Within r2SCAN meta-GGA, the (111) surface of Zr4Si7 (P-4m2) is found to have an E_vac − E_F of 4.08 eV. CuBe4O5 (P-4m2) was studied in r2SCAN+U, where its D_calc equals 3.94 g/cm^3 and its E_hull (compound itself excluded from the hull) equals 22 meV atom⁻¹. Ca2V2O7 (P-1) (temperature: 300) was studied in HSE06 hybrid DFT, where its lattice thermal cond. κ_latt ∥ c (T = 300 K, HSE06, Boltzmann eq.) equals 1.30 W/(m·K). ThPtSn (F-43m) was studied in r2SCAN meta-GGA, where its net magnetic moment μ equals 0.00 Bohr magnetons per atom. chalcopyrite BeSiAs2 was studied in HSE06 hybrid DFT, where its HSE06 conduction-band complexity factor equals 4.4, its smallest principal electron effective mass (HSE06) equals 0.32 m_e, its HSE06 electron effective mass along the heaviest direction equals 0.38 m_e, its minimum vertical separation between the two lowest conduction bands near the CBM (HSE06) equals 0.00 eV, its assured Fermi surface complexity factor for electrons from HSE06 equals 1.5 and its assured HSE06 electron DOS effective mass equals 0.45 m_e. Within r2SCAN meta-GGA, In6Se7 (R-3m) is found to have a D_calc of 6.14 g/cm^3, an E_hull (compound itself excluded from the hull) of 81 meV atom⁻¹, a cohesive energy of 3.07 eV/atom and a DOS at E_F of 0.14 per eV per atom. Within full matrix elements in PBEsol, on HSE06's bands, 3C-SiC (F-43m) (carriers: electrons) is found to have an electron mobility calculated with full electron–phonon matrix elements of 2300 cm²/Vs. Within r2SCAN+rVV10, Na2(H2O2)(PF6)2 (P-1) is found to have a net magnetic moment μ of 0.00 Bohr magnetons per atom. Within r2SCAN meta-GGA, MoSi2 (P6222) (temperature: 300) is found to have a r2SCAN BTE 4ph share of heat-carrying phonon scattering at T = 300 K of 3.3 % and a MFP below which phonons contribute 50% of κ_lat at 300 K (r²SCAN, BTE) of 46.4 nm. Ge2SeS (Pmc21) (temperature: 900, bands: hse06, carriers: electrons, doping: 19) was studied in strained cells' levels (r2SCAN, without spin-orbit coupling), where its CBM deformation potential E_def equals 2.4 eV. Within r2SCAN, Reuss's bound at 300 K, Sr6Mg23Zn (Fm-3m) is found to have a Reuss bulk modulus K_R at 300 K (r2SCAN) of 28.8 GPa. Pd3SnO8 (P21/c) was studied in r2SCANh, where its computed E_g^dir equals 1.23 eV, its D_calc equals 7.30 g/cm^3 and its E_hull (compound itself excluded from the hull) equals 49 meV atom⁻¹.